Task: estimate the HSE06 ΔSCF result for a Si atom (bonded to 1 H at 1.53 Å, 1 O at 1.64 Å and 2 Si at 2.35 to 2.38 Å; 2.2 Å from the defect's centre; 1.0 Å into the Si from the interface) at a regular Si-Si bond with added F (charge 0; spin moment 1 μB; 0.9 Å into the Si from the interface) in a stack of Si(001) with an overlayer of Si4O5N2 (remark: atoms' shifts narrowly missed their lab check; one small model of the interface; the mean of any spin-split line; a bond of the stack has broken; the frozen core made Si's shifts 12% too large in test molecules).
Answer: core-level Si 2p binding-energy shift (relative to the same atom without the defect) -0.20 eV

Task: estimate the r²SCAN ΔSCF on HSE06 geometries result for a Si atom (bonded to 3 Si at 2.33 to 2.34 Å and 1 Ge at 2.37 Å; 2.6 Å from the defect's centre; 8.9 Å into the Si0.75Ge0.25 from the interface) at interstitial H (charge -1; 8.9 Å into the Si0.75Ge0.25 from the interface) in a stack of SiO2 on Si0.75Ge0.25(001) biaxially strained to the Si lattice constant (remark: atoms' shifts narrowly missed their lab check; one small model of the interface; the alloy is an ordered stand-in; the frozen core made Si's shifts 12% too large in test molecules).
Answer: core-level Si 2p binding-energy shift (relative to the same atom without the defect) -0.53 eV

Q: What does PBEsol ΔSCF on HSE06 geometries give for a Si atom (bonded to 1 H at 1.48 Å and 3 Si at 2.31 to 2.33 Å; bonded to the added H; 2.1 Å into the Si from the interface) at a Si vacancy with added 3 H (charge 0; spin moment 1 μB; 3.3 Å into the Si from the interface) in a stack of SiO2 film on the Si(001) substrate in model 3 (remark: atoms' shifts narrowly missed their lab check; one small model of the interface; the mean of any spin-split line; the frozen core made Si's shifts 12% too large in test molecules)?
A: The core-level Si 2p binding-energy shift (relative to the same atom without the defect) is -0.07 eV.

Task: estimate the r²SCAN ΔSCF on HSE06 geometries result for a Si atom (bonded to 1 O at 1.64 Å, 2 C at 1.90 to 1.98 Å and 1 Si at 2.40 Å; 1.9 Å from the defect's centre; 0.6 Å into the 4H-SiC from the interface at the Si face (0001) of 4H-SiC) at a C vacancy (charge -2; 1.3 Å into the 4H-SiC from the interface at the Si face (0001) of 4H-SiC) in a stack of SiO2 on the (0001) and (000-1) surfaces of 4H-SiC (remark: atoms' shifts narrowly missed their lab check; one small model of the interface; the frozen core made Si's shifts 12% too large in test molecules).
Answer: core-level Si 2p binding-energy shift (relative to the mean line inside the 4H-SiC without the defect) -1.34 eV

Q: What does r²SCAN ΔSCF give for Si on Hf's site next to Si on Hf's site in monoclinic HfO2 (P21/c) (charge -2, atom: Si with 3 O at 1.76 to 1.81 Å, part of the defect) (remark: such values missed their lab check; the frozen core may make Si's shifts 10 to 20% too large)?
A: The core-level Si 2p binding-energy shift (relative to Si on Hf's site at charge 0) is -3.15 eV, the initial-state part of the Si 2p shift (relative to Si on Hf's site at charge 0) is -2.82 eV and the final-state (screening) part of the Si 2p shift (relative to Si on Hf's site at charge 0) is -0.33 eV.

Task: estimate the PBEsol ΔSCF on HSE06 geometries result for a Si atom (bonded to 1 H at 1.50 Å and 3 O at 1.61 to 1.63 Å; bonded to the added H; 1.1 Å into the amorphous SiO2 from the interface) at interstitial H (charge -1; 0.5 Å into the amorphous SiO2 from the interface) in a stack of monoclinic HfO2(001) on amorphous SiO2 (remark: atoms' shifts narrowly missed their lab check; one small model of the interface; the frozen core made Si's shifts 12% too large in test molecules).
Answer: core-level Si 2p binding-energy shift (relative to the mean line inside the amorphous SiO2 without the defect) -1.00 eV, initial-state part of the Si 2p shift (relative to the mean line inside the amorphous SiO2 without the defect) -0.38 eV and final-state (screening) part of the Si 2p shift (relative to the mean line inside the amorphous SiO2 without the defect) -0.62 eV

Task: estimate the HSE06 ΔSCF result for a Si atom (bonded to 1 H at 1.51 Å, 1 O at 1.65 Å and 2 Si at 2.39 to 2.42 Å; bonded to the added H; 0.1 Å into the Si from the interface) at an O vacancy with added 2 H (charge 0; at the interface) in a stack of Si(001) with an overlayer of HfO2 (remark: atoms' shifts narrowly missed their lab check; one small model of the interface; the frozen core made Si's shifts 12% too large in test molecules).
Answer: core-level Si 2p binding-energy shift (relative to the same atom without the defect) -0.60 eV

Task: estimate the HSE06 ΔSCF result for a Si atom (bonded to 2 O at 1.64 to 1.66 Å, 1 Si at 2.31 Å and 1 Ge at 2.33 Å; bonded to the added O; 0.8 Å into the Si0.5Ge0.5 from the Si0.5Ge0.5/SiO2 interface at the channel's upper face) at a Si dangling bond (backed by one Ge, one O and one Si) with added OH (charge 0; 0.2 Å into the amorphous SiO2 from the Si0.5Ge0.5/SiO2 interface at the channel's upper face) in a stack of HfO2/SiO2 on s-Si0.5Ge0.5(001) (pseudomorphic to Si) (remark: atoms' shifts narrowly missed their lab check; one small model of the interface; the alloy is an ordered stand-in; the frozen core made Si's shifts 12% too large in test molecules).
Answer: core-level Si 2p binding-energy shift (relative to the same atom without the defect) 0.50 eV

Q: What does PBEsol ΔSCF on HSE06 geometries give for a Si atom (bonded to 4 O at 1.59 to 1.64 Å; bonded to the added O; 1.8 Å into the amorphous SiO2 from the interface) at interstitial O (charge 0; 0.4 Å into the amorphous SiO2 from the interface) in a stack of a-Al2O3-coated a-SiO2 (remark: atoms' shifts narrowly missed their lab check; one small model of the interface; includes a wider rearrangement of the stack; atoms move off their sites; a lower structure may be missing; the frozen core made Si's shifts 12% too large in test molecules)?
A: The core-level Si 2p binding-energy shift (relative to the mean line inside the amorphous SiO2 without the defect) is -0.41 eV, the initial-state part of the Si 2p shift (relative to the mean line inside the amorphous SiO2 without the defect) is -0.27 eV and the final-state (screening) part of the Si 2p shift (relative to the mean line inside the amorphous SiO2 without the defect) is -0.14 eV.